Calculated properties

H interstitial in amorphous Ga-Zn-O (Ga:Zn = 1:2), 156-atom model no. 3 | HSE06 + transition-state theory with r2SCAN prefactors (remark: a learned potential made the glass; the activation energy is too high, to judge by measurements) | log10 of the defect diffusion coefficient in cm²/s at 100 °C, with the Fermi level at the CBM and trapping at charge -1: -18.3
interstitial H in amorphous In-Zn oxide (In:Zn = 2:1), 168-atom sample no. 8 | HISS + transition-state theory with r2SCAN prefactors (remark: a learned potential made the glass; the activation energy is too high, to judge by measurements; corrected for the glass's own relaxation) | log₁₀(D / cm² s⁻¹) in charge state +1 at 100 °C: -18.5 | log₁₀(D / cm² s⁻¹) in charge state +1 at 200 °C: -14.7 | log₁₀(D / cm² s⁻¹) in charge state +1 at 300 °C: -12.2 | log₁₀(D / cm² s⁻¹) in charge state +1 at 400 °C: -10.5
H interstitial in amorphous In-Ti-O (In:Ti = 5:1), 155-atom model no. 6 | HISS + transition-state theory with r2SCAN prefactors (remark: a learned potential made the glass; the activation energy is too high, to judge by measurements on In-Ga-Zn oxides) | log₁₀(D / cm² s⁻¹) in charge state +1 at 100 °C: -19.4 | log₁₀(D / cm² s⁻¹) in charge state +1 at 200 °C: -15.4 | log₁₀(D / cm² s⁻¹) in charge state +1 at 300 °C: -12.8 | log₁₀(D / cm² s⁻¹) in charge state +1 at 400 °C: -10.9
interstitial H in amorphous In2O3, 180-atom sample no. 3 | DD-PBE0 + transition-state theory with r2SCAN prefactors (remark: a learned potential made the glass; the activation energy is too high, to judge by measurements) | log₁₀(D / cm² s⁻¹) in charge state +1 at 100 °C: -18.2
H_i in a-In-Ga-Zn-O (In:Ga:Zn = 1:2:1), 171-atom model no. 8 | HISS + transition-state theory with r2SCAN prefactors (remark: a learned potential made the glass; the activation energy is too high, to judge by measurements) | log₁₀(D / cm² s⁻¹) in charge state +1 at 100 °C: -21.6 | log₁₀(D / cm² s⁻¹) in charge state +1 at 200 °C: -17.3 | log₁₀(D / cm² s⁻¹) in charge state +1 at 300 °C: -14.4 | log₁₀(D / cm² s⁻¹) in charge state +1 at 400 °C: -12.5
H interstitial in amorphous In-Ge-O (In:Ge = 5:1), averaged over samples | HSE06 (relaxed in HSE06) + transition-state theory with r2SCAN prefactors (remark: a learned potential made the glass; the activation energy is too high, to judge by measurements on In-Ga-Zn oxides) | log10 of the defect diffusion coefficient in cm²/s at 100 °C, with the Fermi level at the CBM and trapping at charge -1: -16.7 | log10 of the defect diffusion coefficient in cm²/s at 200 °C, with the Fermi level at the CBM and trapping at charge -1: -13.6 | log10 of the defect diffusion coefficient in cm²/s at 300 °C, with the Fermi level at the CBM and trapping at charge -1: -11.5 | log10 of the defect diffusion coefficient in cm²/s at 400 °C, with the Fermi level at the CBM and trapping at charge -1: -10.1
interstitial H in amorphous In-Ga-Zn oxide (In:Ga:Zn = 1:1:2), 162-atom sample no. 8 | HSE06 + transition-state theory with r2SCAN prefactors (remark: a learned potential made the glass; the activation energy is too high, to judge by measurements) | log₁₀(D / cm² s⁻¹) in charge state +1 at 100 °C: -15.5 | log₁₀(D / cm² s⁻¹) in charge state +1 at 200 °C: -12.6 | log₁₀(D / cm² s⁻¹) in charge state +1 at 300 °C: -10.8 | log₁₀(D / cm² s⁻¹) in charge state +1 at 400 °C: -9.5
V_O in a-In-Ga-Zn-O (In:Ga:Zn = 4:1:1), 174-atom model no. 1 | r2SCAN + transition-state theory (remark: a learned potential made the glass; not checked against measurements) | log₁₀(D / cm² s⁻¹) in charge state +2 at 100 °C: -17.2 | log₁₀(D / cm² s⁻¹) in charge state +2 at 200 °C: -13.7 | log₁₀(D / cm² s⁻¹) in charge state +2 at 300 °C: -11.6 | log₁₀(D / cm² s⁻¹) in charge state +2 at 400 °C: -10.1